DFT results

NiCoZr4 (100) surface (I422), 9.5 Å thin film; r2SCAN meta-GGA; average distance from each atom to its closest neighbor: 2.547 Å; vertical distance between the film's topmost and bottommost nuclei: 8.325 Å; shortest interatomic distance: 2.435 Å
SnNb4C2S (11-20) surface (P-6m2), 6.5 Å thin film; r2SCAN meta-GGA; average distance from each atom to its closest neighbor: 2.281 Å; vertical distance between the film's topmost and bottommost nuclei: 5.490 Å; shortest interatomic distance: 2.091 Å
SnVTi2, slab model of the (110) surface, about 12 Å thick, orientation given in the ordered crystal's axes, with silicon in place of the outermost tin; GGA-PBEsol; average distance from each atom to its closest neighbor: 2.653 Å; vertical height h between the lowest and highest atoms: 9.421 Å; dNN between a substituted site and the rest of the film: 2.782 Å
AuCoS2 (P2/c), (010) surface, 16.6 Å film; r2SCAN meta-GGA; average distance from each atom to its closest neighbor: 2.235 Å; vertical distance between the film's topmost and bottommost nuclei: 15.06 Å; shortest interatomic distance: 2.118 Å
RhLaP (110) surface (I41md), 4.3 Å thin film; r2SCAN meta-GGA; average distance from each atom to its closest neighbor: 2.438 Å; vertical distance between the film's topmost and bottommost nuclei: 2.955 Å; shortest interatomic distance: 2.205 Å
Ga2CuAu3 (001) surface (Pmmn), 10.8 Å thin film; r2SCAN meta-GGA; average distance from each atom to its closest neighbor: 2.585 Å; vertical distance between the film's topmost and bottommost nuclei: 9.247 Å; shortest interatomic distance: 2.542 Å
Ba2ThCu2S5 (C2/m), (010) surface, 6.1 Å film; HSE06 hybrid DFT; average distance from each atom to its closest neighbor: 2.493 Å; vertical distance between the film's topmost and bottommost nuclei: 4.512 Å; shortest interatomic distance: 2.198 Å
PdPt4Fe5 (110) surface (P4/mmm), 7.6 Å thin film; r2SCAN meta-GGA; average distance from each atom to its closest neighbor: 2.625 Å; vertical distance between the film's topmost and bottommost nuclei: 5.979 Å; shortest interatomic distance: 2.564 Å
IrCaB (100) surface (C2/m), 10.4 Å thin film; r2SCAN meta-GGA; average distance from each atom to its closest neighbor: 2.293 Å; vertical distance between the film's topmost and bottommost nuclei: 9.029 Å; shortest interatomic distance: 1.951 Å
PdLa2As (001) surface (Cmcm), 8.7 Å thin film; r2SCAN meta-GGA; average distance from each atom to its closest neighbor: 2.905 Å; vertical distance between the film's topmost and bottommost nuclei: 6.574 Å; shortest interatomic distance: 2.823 Å
Sc2InS (R3m), (11-20) surface, 8.8 Å film; r2SCAN meta-GGA; average distance from each atom to its closest neighbor: 2.611 Å; vertical distance between the film's topmost and bottommost nuclei: 7.532 Å; shortest interatomic distance: 2.472 Å
Rh2NiAl4 (R-3m), (0001) surface, 13.3 Å film; r2SCAN meta-GGA; average distance from each atom to its closest neighbor: 2.472 Å; vertical distance between the film's topmost and bottommost nuclei: 11.53 Å; shortest interatomic distance: 2.450 Å
NbCaO3 (11-20) surface (R3c), 11.1 Å thin film; r2SCAN meta-GGA; average distance from each atom to its closest neighbor: 2.034 Å; vertical distance between the film's topmost and bottommost nuclei: 10.32 Å; shortest interatomic distance: 1.859 Å
perovskite GaLuO3 (100) surface, 11.0 Å thin film; HSE06 hybrid DFT; average distance from each atom to its closest neighbor: 1.984 Å; vertical distance between the film's topmost and bottommost nuclei: 9.970 Å; shortest interatomic distance: 1.877 Å
Pt3GeBi5, slab model of the (10-10) surface, about 11 Å thick, orientation given in the ordered crystal's axes, with arsenic in place of the outermost bismuth; GGA-PBEsol; average distance from each atom to its closest neighbor: 2.570 Å; vertical height h between the lowest and highest atoms: 8.717 Å; dNN between a substituted site and the rest of the film: 2.438 Å
2H delafossite silver aluminate (10-10) surface, 12.5 Å thin film; HSE06 hybrid DFT; average distance from each atom to its closest neighbor: 1.940 Å; vertical distance between the film's topmost and bottommost nuclei: 12.05 Å; shortest interatomic distance: 1.825 Å